DFT results

Crystal	System	Method	Remark	Result
free-standing ZrO2 slab (parent phase: tetragonal P42/nmc, orientation: (001), cation layers: 3)	indexed on a 3.6 × 3.6 × 5.2 Å cell, bare	r²SCAN+rVV10	not checked against measurements; the k-mesh can miss a band edge	VBM depth below the mean vacuum level of the two faces 7.60 eV; electron affinity χ (two-surface average) 3.61 eV; calculated band gap E_g (counting any surface states) 4.0 eV
free-standing Hf0.5Zr0.5O2 slab (parent phase: tetragonal P42/nmc, orientation: (110), cation layers: 6)	indexed on a 3.6 × 3.6 × 5.2 Å cell, Hf and Zr in alternate planes, bare	HSE06 on r²SCAN+rVV10 geometries	this method missed its lab check; it may have no barrier to the lower form; only metastable; the k-mesh can miss a band edge	mean bulk-based ionization potential (IP) of the top and bottom surfaces 8.89 eV
substrate-free HfO2 film 6 cation layers thick, cut parallel to the (100) plane of the antipolar Pbca crystal	indexed on a 10.0 × 5.2 × 5.0 Å cell, with 1 × (O added as a peroxide) on each face per 26 Å² cell	one-shot HSE06 on r²SCAN+rVV10 orbitals and geometries	not checked against measurements; the k-mesh can miss a band edge	VBM depth below the mean vacuum level of the two faces 8.21 eV; electron affinity χ (two-surface average) 2.51 eV; calculated band gap E_g (counting any surface states) 5.7 eV